Computed values

DFT (PBE) predicts that Co4Pd (Cmcm) (under uniaxial strain of +3% in the [100] direction, other dimensions fixed) has a mean density of states in a window of roughly ±0.2 eV centred on EF of 0.922 states/eV per atom, a near-EF spin polarization of -66.41 %, a largest atomic spin magnetic moment of 1.915 μB, an E_strain of 8.245 meV per atom and a uniaxial normal stress (compression negative) of 6.988 GPa.

r2SCAN meta-GGA gives Ga2Al2N3As (Cm) a mean density of states in a window of roughly ±0.2 eV centred on EF of 0.026 states/eV per atom.

DFT-LDA predicts that ordered InSbSe0.5Te2.5 (Cm) (using the Bi2Sb2SeTe5 cell parameters) (remark: doubtful) has a mean density of states in a window of roughly ±0.2 eV centred on EF of 0.198 states/eV per atom.

DFT (PBE) gives ordered In0.5Al0.5BSb2 (Cm) ((001) biaxial strain, ε = -3%) a mean density of states in a window of roughly ±0.2 eV centred on EF of 0.145 states/eV per atom.

DFT (PBE) predicts that rock-salt NdSe (Fm-3m) has a mean density of states in a window of roughly ±0.2 eV centred on EF of 2.103 states/eV per atom, an average band velocity magnitude at EF of 1.128 10⁵ m/s, a near-EF spin polarization of 87.07 %, a Hill-averaged shear modulus GH of 26.67 GPa, an aggregate Young's modulus Y (VRH) of 70.23 GPa and an elastic stiffness constant C11 of 138.4 GPa.

PBE+rVV10L predicts that HfTe2 (P-3m1) ((0001) biaxial strain, ε = +2%) has a mean density of states in a window of roughly ±0.2 eV centred on EF of 0.244 states/eV per atom, an average band velocity magnitude at EF of 4.053 10⁵ m/s, an E_strain of 5.579 meV per atom and an avg. in-plane stress (+ = tension) of 1.507 GPa.

DFT (PBEsol) gives Zr3CN2 (P-3m1) (uniaxially strained by +0.75% along [1-100]) a mean density of states in a window of roughly ±0.2 eV centred on EF of 0.298 states/eV per atom, an E_strain of 0.794 meV per atom and a uniaxial normal stress (compression negative) of 2.964 GPa.

DFT (PBE) predicts that TiCoNiAl (P4mm) has a mean density of states in a window of roughly ±0.2 eV centred on EF of 0.786 states/eV per atom, an average band velocity magnitude at EF of 2.692 10⁵ m/s, a near-EF spin polarization of 9.59 %, a largest atomic spin magnetic moment of 0.739 μB, a direction-averaged Drude plasma frequency of 3.895 eV and a ħω_p,ab of 3.995 eV.